First-principles data

DD-r2SCAN gives the (Mg_C + H_i) complex in diamond (C) (spin magnetic moments of 2 and 1 μB in charge states +1 and 0, respectively) a (+/0) charge transition level above the VBM of 1.30 eV and a (+/0) charge transition level below the CBM of 4.28 eV. HSE06 predicts that the (Nb_Sn + Zn_Sn) complex in rutile SnO2 (lowest formation energy configuration for each q) (remark: not checked against measurements) has a (0/-) charge transition level above the VBM of 0.89 eV, a pressure coefficient of the energy separation from the VBM up to the (0/-1) level of -3 meV/GPa and a linear pressure coefficient of E_CBM − ε(0/-1) of 58 meV/GPa. DD-r2SCAN gives the (In_Hf + Nb_Hf) complex in monoclinic HfO2 (space group P2_1/c) (lowest formation energy configuration for each q) (remark: its two charges lie on unlike sites or axes; not checked against measurements) a (0/-) charge transition level above the VBM of 4.40 eV, a pressure coefficient of the energy separation from the VBM up to the (0/-1) level of 23 meV/GPa and a linear pressure coefficient of E_CBM − ε(0/-1) of -16 meV/GPa. HSE06 gives the Na_Ti defect in tetragonal BaTiO3 (remark: the perfect host is probably unstable at 0 K; the host's gap is unsure) a (+/3-) charge transition level above the VBM of 0.69 eV and a (+/3-) charge transition level below the CBM of 2.66 eV.